NH2/NH-terminated amorphous Si3N4 (4.3 NH2/nm², 4.3 NH/nm²), tetrakis(dimethylamido)titanium adsorbed, lateral cell area: 1.16 nm² | transition-state theory on r2SCAN+rVV10 (remark: not checked against measurements; one patch of a glass that a learned potential made; the slab has a lower form) | Arrhenius activation energy of molecular desorption (250 °C) 0.82 eV | log10 of the prefactor of molecular desorption in s⁻¹ (250 °C) 18.4 | log10 of the rate constant of molecular desorption in s⁻¹ (150 °C) 8.6 | log10 of the rate constant of molecular desorption in s⁻¹ (250 °C) 10.5 | log10 of the rate constant of molecular desorption in s⁻¹ (350 °C) 11.8 | log10 of the rate constant of molecular desorption in s⁻¹ (450 °C) 12.6
the reaction SiClCH2CHCH2* → SiCH2CHCH2* + Cl* on Si-terminated PtSi(011) (axes b < a < c) | r2SCAN+rVV10//rev-vdW-DF2 (remark: the same calculation in rev-vdW-DF2 missed its lab check; the barrier may be far too high, as the path may not begin at the reactant's lowest pose) | activation barrier from the adsorbed reactant 0.60 eV
bare W(110), Mo(C6H6)2 adsorbed on a full inhibitor layer of acetylacetone (enol) (bound by Hacac → C5H7O2* + ½ H2; 2.7 per nm²), 1.48 nm² cell | transition-state theory on rev-vdW-DF2//r2SCAN+rVV10 (remark: not checked against measurements; a structure isn't fully relaxed; with estimated vibrations) | Arrhenius activation energy of molecular desorption (250 °C) 0.44 eV | log10 of the rate constant of molecular desorption in s⁻¹ (150 °C) 11.1 | log10 of the rate constant of molecular desorption in s⁻¹ (250 °C) 12.2 | log10 of the rate constant of molecular desorption in s⁻¹ (350 °C) 12.8
oxygen vacancy with incorporated fluorine near the interface between amorphous HfO2 and the amorphous In3GaZn2O8 beneath it, 0.1 Å from interface 1 on the amorphous HfO2 side | DFT (r2SCAN) (remark: one site in one model; a lower structure may be missing; not checked against measurements) | binding energy (positive if bound) relative to interstitial F 5.7 Å into the amorphous HfO2 (Fermi level at the VBM of amorphous In3GaZn2O8) 0.30 eV | binding energy (positive if bound) relative to interstitial F 5.7 Å into the amorphous HfO2 (Fermi level at mid-gap of amorphous In3GaZn2O8) 0.30 eV | binding energy (positive if bound) relative to interstitial F 5.7 Å into the amorphous HfO2 (Fermi level at the CBM of amorphous In3GaZn2O8) 0.30 eV
SiC (4H polytype, (0001) surface, one OH on every top Si), etch step (*C)3Si(OH) + H2O(g) + H2O(g) → (*C)2Si(OH)2 + *CH + H2O(g) (H2O breaking the Si-C back bond, with a second H2O as the proton's relay), periodic slab with a lateral area of 0.98 nm² | r2SCAN+rVV10 (remark: on the hexagonally stacked one of this polytype's two terraces; the saddle covers only a later part of the step) | Si-O distance at the transition state (a bond that the reaction forms) 1.70 Å | O-H distance at the transition state (a bond that the reaction forms) 0.98 Å | C-H distance at the transition state (a bond that the reaction forms) 1.31 Å | O-H distance at the transition state (a bond that the reaction breaks, shorter of two) 1.53 Å | O-H distance at the transition state (a bond that the reaction breaks, longer of two) 1.71 Å | Si-C distance at the transition state (a bond that the reaction breaks) 1.99 Å
product complex (PC) for the ligand exchange InCl3(g) + AlI3(g) → InCl2I(g) + AlClI2(g), singlet state | PW6B95-D3(BJ)//ωB97X-D3(BJ) (remark: not checked against measurements) | enthalpy at 298 K relative to the separated reactants -174.2 kJ/mol
In-Ga-Zn oxide (amorphous, 1:2:1 metal atomic ratio), O atom (neighbours Ga at 1.81 Å (which has 4 O), In at 2.10 Å (5 O), In at 2.19 Å (6 O); 2.87 Å from the defect) at an O vacancy (charge +2; the missing O was bonded to 1 In, 1 Ga and 1 Zn; nearest metals Zn at 2.1 Å, Ga at 2.7 Å, In at 2.9 Å, Zn at 3.4 Å and Ga at 3.5 Å) | DFT (r2SCAN) (remark: not checked against measurements; a learned potential made the glass; includes a lasting rearrangement of the glass; without the cell's charged background, about 0.2 eV higher per unit of positive charge; with the core hole its sign may differ) | initial-state O 1s binding-energy shift (relative to its element's mean in the defect-free film) 0.10 eV | initial-state O 1s binding-energy shift (relative to the same atom without the defect) 0.49 eV
gas-phase dissociation OtBu → Me2CO + CH3, parent molecule: tert-butoxyl radical | ωB97M-V//ωB97X-D3(BJ) (remark: not checked against measurements) | bond dissociation energy at 0 K 0.11 eV